First-principles data

[DFT (LDA)] Ti2O3 (dititanium trioxide) in Immm, orthorhombic, zirconium-for-titanium substitution, 25% Zr doping: density of states within about 0.4 eV of the Fermi level = 0.534 states/eV per atom
[DFT-r2SCAN] Sc6P2As3Sb in C2/m, Sn substituting for P, 1 in 6: density of states within about 0.4 eV of the Fermi level = 0.199 states/eV per atom
[DFT-PBEsol] TiTaW2 in F-43m: density of states within about 0.4 eV of the Fermi level = 1.081 states/eV per atom
[DFT-HSE06] ordered Si1.5Sn0.5C in P3m1, trigonal: density of states within about 0.4 eV of the Fermi level = 0.076 states/eV per atom
[DFT-r2SCAN] IrFe3Si4 in R3, rhombohedral: density of states within about 0.4 eV of the Fermi level = 0.489 states/eV per atom, spin polarisation near the Fermi level = -58.02 %, largest spin moment on one atom = 1.250 μB
[DFT-r2SCAN] BiMn7O12 in Cm, neutral O vacancy (site 4 of 8), 40-atom cell: density of states within about 0.4 eV of the Fermi level = 0.183 states/eV per atom, spin polarisation near the Fermi level = 80.93 %, net spin moment of the cell = 56 μB, largest spin moment on one atom = 4.002 μB
[HSE12] Nb3Si2 in P4/mbm, tetragonal, germanium-for-silicon substitution, 1 out of 12: density of states within about 0.4 eV of the Fermi level = 0.398 states/eV per atom
[DFT-PBEsol] Al3CuCo in R3m, rhombohedral, gallium-for-aluminum substitution (next to 3 Co), 1 out of 21: density of states within about 0.4 eV of the Fermi level = 0.715 states/eV per atom, spin polarisation near the Fermi level = -30.53 %, net spin moment of the cell = 6.147 μB, largest spin moment on one atom = 0.981 μB
[DFT-r2SCAN] Cr (elemental chromium) in Pm-3n, cubic, substitutional tantalum atom (14-fold site), 1 out of 32: density of states within about 0.4 eV of the Fermi level = 0.706 states/eV per atom
[DFT-r2SCAN] CuRh3 in C2/m, monoclinic, neutral missing rhodium atom (site 2 of 3), periodic cell with 32 atoms: density of states within about 0.4 eV of the Fermi level = 1.401 states/eV per atom
[DFT-r2SCAN] MnAl (manganese aluminum) in P4/mmm, tetragonal, mercury-for-aluminum substitution, 1 out of 16: density of states within about 0.4 eV of the Fermi level = 0.515 states/eV per atom, spin polarisation near the Fermi level = -41.92 %, net spin moment of the cell = 42.1 μB, largest spin moment on one atom = 2.799 μB
[HSE12s] Mg2Pd5Au5 in C2/m, neutral Au vacancy (next to 2 Au, 4 Mg and 6 Pd), 36-atom cell: density of states within about 0.4 eV of the Fermi level = 0.245 states/eV per atom
[DFT-r2SCAN] C15 Fe2Yb in Fd-3m, cubic, neutral hydrogen interstitial defect, periodic cell with 24 atoms (remark: 4f moments left out): density of states within about 0.4 eV of the Fermi level = 0.962 states/eV per atom, spin polarisation near the Fermi level = -56.40 %, net spin moment of the cell = 34.86 μB, largest spin moment on one atom = 2.447 μB
[DFT-r2SCAN] CuCa4 in Pm-3m, cubic, neutral missing calcium atom (12-fold site), periodic cell with 40 atoms: density of states within about 0.4 eV of the Fermi level = 0.948 states/eV per atom
[r2SCAN+SOC] In2Ag9Sr3 in C2/m, monoclinic, aluminum-for-indium substitution, 1 out of 4: density of states within about 0.4 eV of the Fermi level = 0.404 states/eV per atom
[HISS] HfTi2B4 in Immm, Nb substituting for Ti, 1 in 10: density of states within about 0.4 eV of the Fermi level = 0.199 states/eV per atom
[DFT-r2SCAN] Cu3CoTi4 in P4mm, tetragonal, molybdenum-for-titanium substitution (site 1 of 3), 1 out of 16: density of states within about 0.4 eV of the Fermi level = 0.762 states/eV per atom
[DFT-r2SCAN] Al2MnFe in P4/mmm, tetragonal, nickel-for-iron substitution, 1 out of 8 (remark: doubtful): density of states within about 0.4 eV of the Fermi level = 0.513 states/eV per atom, spin polarisation near the Fermi level = -37.27 %, net spin moment of the cell = 23.53 μB, largest spin moment on one atom = 3.229 μB
[DFT-r2SCAN] Mo4W3HfN8 in Pm, monoclinic, carbon-for-nitrogen substitution (site 5 of 8), 12.5% C doping: density of states within about 0.4 eV of the Fermi level = 0.355 states/eV per atom
[DFT-PBEsol] Pt2PdF9 in P321, trigonal: density of states within about 0.4 eV of the Fermi level = 0.457 states/eV per atom
[DFT-HSE06] Zn2RuLa4 in C2/m, monoclinic, nickel-for-ruthenium substitution, 1 out of 4: density of states within about 0.4 eV of the Fermi level = 0.716 states/eV per atom
[r2SCAN+D3(BJ)] Pt12TaSc3 in P4/mmm, tetragonal: density of states within about 0.4 eV of the Fermi level = 0.424 states/eV per atom
[optB88-vdW] VMnIr2 in P4/mmm, Rh substituting for Ir, 1 in 16 (remark: doubtful): density of states within about 0.4 eV of the Fermi level = 0.890 states/eV per atom, spin polarisation near the Fermi level = -31.58 %, net spin moment of the cell = 13.83 μB, largest spin moment on one atom = 2.468 μB
[MS0] Hf3Te2 in I4/mmm, tetragonal, cobalt-for-hafnium substitution (10-fold site), 1 out of 15: density of states within about 0.4 eV of the Fermi level = 0.485 states/eV per atom, spin polarisation near the Fermi level = 3.41 %, net spin moment of the cell = 2.102 μB, largest spin moment on one atom = 1.859 μB
[HSEsol] D022 Pd3V, tungsten-for-vanadium substitution, 1 out of 8 (remark: doubtful: the cell isn't fully relaxed): density of states within about 0.4 eV of the Fermi level = 0.431 states/eV per atom, spin polarisation near the Fermi level = 6.93 %, net spin moment of the cell = 13.62 μB, largest spin moment on one atom = 2.080 μB
[DFT-HSE06] Sr5Ge3 in I4/mcm, tetragonal, silicon-for-germanium substitution (8-fold site), 1 out of 12: density of states within about 0.4 eV of the Fermi level = 0.343 states/eV per atom
[DFT (LDA)] La2PtPd5 in Pbam, neutral La vacancy, 32-atom cell: density of states within about 0.4 eV of the Fermi level = 0.660 states/eV per atom
[DFT-HSE06] IrRh3Ge4 in Pm, monoclinic, neutral germanium-on-iridium antisite defect, periodic cell with 32 atoms: density of states within about 0.4 eV of the Fermi level = 0.187 states/eV per atom
[DFT-r2SCAN] BiCu7O12 in Im-3, cubic, neutral missing copper atom (6-fold site), periodic cell with 40 atoms: density of states within about 0.4 eV of the Fermi level = 0.459 states/eV per atom
[rVV10] MoNbTi2Se8 in Cm, monoclinic, neutral missing selenium atom (site 6 of 8), periodic cell with 24 atoms (remark: doubtful: it relaxed to a cell whose proportions differ from the given one's by over 8%): density of states within about 0.4 eV of the Fermi level = 0.523 states/eV per atom, spin polarisation near the Fermi level = 10.12 %, net spin moment of the cell = 2.162 μB, largest spin moment on one atom = 0.453 μB
[r2SCAN+SOC] Sn7Co3 in Im-3m, cubic, cadmium-for-tin substitution (7-fold site), 1 out of 28: density of states within about 0.4 eV of the Fermi level = 0.402 states/eV per atom
[DFT (LDA)] Ta3WCu4Al4 in Cm: density of states within about 0.4 eV of the Fermi level = 0.435 states/eV per atom